optB88-vdW//rev-vdW-DF2 gives the reaction Ru(CH2CHCHCH2)(PhEt)* + O* → Ru(cyclo[C(CH2CH2)CHCHCHCHCH])(CH2CHCHCH2)* + OH* on Ru(10-15) (PhEt: ethylbenzene) (remark: this method puts whole depositions too far uphill; a bond is so stretched that an adsorbate may be little more than its pieces) a reaction energy with each species adsorbed separately of -0.88 eV. rev-vdW-DF2 gives the reaction MoOBr3* → MoOBr2* + Br* on Mo(111) (remark: this method puts whole depositions too far uphill) a reaction energy with each species adsorbed separately of -1.80 eV. rev-vdW-DF2 predicts that CH$_{3}$CH$_{2}$CH$_{2}$CH$_{2}$(ads) → CH$_{3}$CH$_{2}$CH$_{2}$CH(ads) + H(ads) on the Ir(211) surface (remark: not checked against measurements) has a reaction energy with each species adsorbed separately of -0.55 eV. RPBE//r2SCAN+rVV10 predicts that the reaction PH2* → PH* + H* (decomposition of an adsorbed fragment; the group's H moves to a surface Si atom that is two bonds from its site, and its P atom bonds to a surface Ge atom that is two bonds from its site) at the two atoms of one dimer (Si-PH2 and Si-H) on otherwise adsorbate-free Si$_{0.5}$Ge$_{0.5}$(001) 2×1 surface, epitaxially strained to Si (−2.0%) (slab model with a 2.36 nm² lateral cell) (remark: not checked against measurements; a state with two lone dangling bonds may have a lower, spin-polarized form; one random arrangement of the alloy; the reference surface relaxed to a lower form) has a reaction energy of 0.54 eV. optB88-vdW//rev-vdW-DF2 gives the reaction Rh(MeCp)(chd)* + O* → Rh(cyclo[CH2CHCHCHCHCH])(MeCp)* + OH* on Rh(111) (chd: 1,3-cyclohexadiene) (remark: this method puts whole depositions too far uphill) a reaction energy with each species adsorbed separately of -1.99 eV. r2SCAN+rVV10//rev-vdW-DF2 predicts that CCN* dissociation to C2* + N* on the CoAl(110) surface exposing both Al and Co (remark: not checked against measurements; the program warned about an electronic state; the slab's lower magnetic state isn't used) has a reaction energy with each species adsorbed separately of -0.52 eV. r2SCAN+rVV10//rev-vdW-DF2 gives W–C$_{2}$H$_{4}$ bond cleavage in adsorbed W(C$_{2}$H$_{4}$), giving W* + C$_{2}$H$_{4}$*, on W(110) (remark: this method puts whole depositions too far uphill) a reaction energy with each species adsorbed separately of -0.18 eV. RPBE//r2SCAN+rVV10 predicts that the reaction Cl* + H* → HCl(g) (recombinative desorption) at two neighbouring atoms of a step's edge (Si-Cl and Si-H) on otherwise H-covered Si(001)-2×1 with unrebonded SB steps (4.73 nm² cell) (remark: not checked against measurements; its electronic state is in doubt) has a net reaction energy to the desorbed, separated products of 2.55 eV. HSE06-D3(BJ)//r2SCAN+rVV10 gives the reaction O-H* + Zr(NEtMe)4 → O-Zr(NEtMe)3* + HNEtMe (first ligand exchange) on α-cristobalite SiO2(101) with 4.9 single silanols per nm² (1.63 nm² cell) (remark: not checked against measurements; other bonds change too) an E(separated products) − E(separated reactants) of -2.91 eV, a reaction energy ΔE, separated reactants → adsorbed products (before desorption) of -3.18 eV and an energy required to desorb the gaseous product of 0.26 eV. optB88-vdW//rev-vdW-DF2 gives OH* → H* + O* on the Si-terminated PtSi(011) surface (b < a < c setting) (remark: not checked against measurements; the surface itself rearranges) a reaction energy with each species adsorbed separately of 0.32 eV. RPBE//rev-vdW-DF2 predicts that the reaction SiClCH3* → CH3* + SiCl* on Ni-terminated δ-Ni2Si(100) (axes b < a < c) (remark: not checked against measurements) has a reaction energy with each species adsorbed separately of 0.26 eV. optB88-vdW//rev-vdW-DF2 gives the reaction Ti(CH2)* → Ti* + CH2* on Si-terminated TiSi(210) (axes b < c < a) (remark: this method puts whole depositions too far uphill) a reaction energy with each species adsorbed separately of 0.34 eV.